Calculated properties

Crystal, Symmetry, Theory, Net moment [μB per atom]
ClHgI, "I2₁2₁2₁, #24", HSE06+D3, 0.00